| formula | case | theory | remark | energy of the adsorbed products relative to the separated reactants [eV] | E(separated products) − E(separated reactants) [eV] |
|---|---|---|---|---|---|
| clean Mo(110) | reaction [C4H9S]* + MoCp2H2 → H* + [C4H9S]MoH(C5H5)2 (MoCp2H2 = bis(cyclopentadienyl)dihydridomolybdenum) at a full inhibitor layer of butanethiol (bound by BuSH → C4H9S* + ½ H2; 5.9 per nm²), 1.54 nm² cell | optB88-vdW//r2SCAN+rVV10 | not checked against measurements; other bonds change too | 3.81 | 1.96 |